First-principles data

The reaction Mo(cht)(CO)2* + H2 → MoH(CO)2(cht·H)* on non-crystalline HfO2 (OH coverage 6.7 nm⁻²) carrying the Mo(cht)(CO)2* fragment of Mo(cht)(CO)3 → Mo(cht)(CO)2* + CO (simulation cell cross-section 1.19 nm²) was studied in rev-vdW-DF2//r2SCAN+rVV10 (remark: not checked against measurements; one patch of a glass that a learned potential made; the precursor's own reaction is doubtful; the reference surface relaxed to a lower form; the surface rearranged as it relaxed), where its energy of the adsorbed products relative to the separated reactants, with surface annealing equals 0.28 eV.
Tricarbonyl(trimethylenemethane)ruthenium adsorbed on a full inhibitor layer of benzenethiol (bound by PhSH → C6H5S* + ½ H2; 1.9 per nm²), less one molecule per cell, on bare Ru(0001) slab (1.57 nm² supercell, gas pressure 10 Pa) was studied in transition-state theory on rev-vdW-DF2//r2SCAN+rVV10 (remark: not checked against measurements; with estimated vibrations), where its log10(equilibrium coverage) of the molecularly adsorbed species at 250 °C, as a fraction of sites and with reactions neglected equals 0.0.
HfCl4 adsorbed on a full inhibitor layer of octylphosphonic acid (bound by OctPO3H2 → PC8H18O3* + ½ H2; 5.4 per nm²), less one molecule per cell, on bare W(110) (1.48 nm² cell) was studied in optB88-vdW//r2SCAN+rVV10 (remark: not checked against measurements; the reference layer relaxed to a lower form), where its molecular E_ads, negative for exothermic adsorption equals -0.50 eV.
Within r2SCAN+rVV10, the reaction MoOCl4 → MoOCl3* + Cl* on a-SiO2 (F coverage: 4.1 nm⁻²) (simulation cell cross-section 1.45 nm²) (remark: one patch of a glass that a learned potential made; the slab has a lower form) is found to have a length of the new Cl-Si bond in the product of 2.04 Å.
Within r2SCAN+rVV10, the reaction MoO2Br* + H2 → MoHOBr(OH)* on TiN(111) with a full layer of O in the places of the next N, and H on one O in three, carrying the product of O-H* + MoO2Br2 → O-MoO2Br* + HBr (simulation cell cross-section 0.93 nm²) (remark: not checked against measurements; other bonds change too; the reference surface relaxed to a lower form) is found to have a final-state energy with products adsorbed, relative to reactants at infinite separation of 0.16 eV.
Dimethylbis(methylcyclopentadienyl)hafnium adsorbed on bare Cu(111) slab (simulation cell cross-section 1.48 nm²) was studied in transition-state theory on r2SCAN+rVV10, where its Arrhenius activation energy Ea,des for desorption of the intact molecule, T = 250 °C equals 1.09 eV, its log10 of the desorption prefactor of the molecularly adsorbed species in s⁻¹ at 250 °C equals 17.0, its log10 of the molecular desorption rate constant in s⁻¹ at 150 °C equals 4.0, its log10 of the molecular desorption rate constant in s⁻¹ at 250 °C equals 6.5, its log10 of the molecular desorption rate constant in s⁻¹ at 350 °C equals 8.2 and its log10 of the molecular desorption rate constant in s⁻¹ at 450 °C equals 9.3.